DFT results

## the gas-phase ligand exchange SnH2Cl2 + AlH3 → SnH3Cl + AlH2Cl
ωB97X-D3(BJ) results
transition-state entropy at 298 K and 1 bar relative to the separated reactants, singlet path: -145.9 J/(mol K)
zero-point energy contribution to the TS enthalpy on the singlet path relative to isolated reactants: 10.2 kJ/mol

## the gas-phase ligand exchange Sc(Me-amd)Cp2 + Si2H6 → ScHCp2 + CH3NC(CH3)N(CH3)SiH2SiH3, Me-amd: N,N'-dimethylacetamidinate
ωB97X-D3(BJ) results
ΔS_TS (298 K, 1 bar, singlet, step 2 of 2, vs. separated reactants): -215.8 J/(mol K)
zero-point part of the activation enthalpy with respect to the separated reactants in step 2 of the 2-step singlet mechanism: 12.5 kJ/mol

## gas-phase silylation Ir(hfac)(CO)2 + Si2H6 → Ir(SiH3)(CO)2 + SiH3OC(CF3)(CHC(CF3)(O)), hfac: hexafluoroacetylacetonate
ωB97X-D3(BJ) results
ΔS_TS (298 K, 1 bar, singlet, step 2 of 2, vs. separated reactants): -166.7 J/(mol K)
zero-point part of the activation enthalpy with respect to the separated reactants in step 2 of the 2-step singlet mechanism: 4.6 kJ/mol

## gas-phase ligand exchange MoO2(acac)2 + SiH3N(CH3)2 → MoO2(N(CH3)2)(acac) + SiH3OC(CH3)(CHC(CH3)(O)), acac: acetylacetonate
ωB97X-D3(BJ) results
ΔS_TS (298 K, 1 bar, singlet, step 2 of 2, vs. separated reactants): -210.4 J/(mol K)
zero-point part of the activation enthalpy with respect to the separated reactants in step 2 of the 2-step singlet mechanism: 8.9 kJ/mol

## gas-phase protolysis ScCp3 + N2H4 → Sc(NH2NH)Cp2 + CpH
ωB97X-D3(BJ) results
ΔS_TS (298 K, 1 bar, singlet, step 1 of 2, vs. separated reactants): -161.5 J/(mol K)
zero-point part of the activation enthalpy with respect to the separated reactants in step 1 of the 2-step singlet mechanism: 0.1 kJ/mol

## gas-phase oxidative addition Ru(acac)2(CO) + N2H4 → Ru(acac)2(NH2)2(CO), acac: acetylacetonate
ωB97X-D3(BJ) results
remark: spin-contaminated
ΔS_TS (298 K, 1 bar, singlet, step 1 of 2, vs. separated reactants): -172.1 J/(mol K)
zero-point part of the activation enthalpy with respect to the separated reactants in step 1 of the 2-step singlet mechanism: 5.1 kJ/mol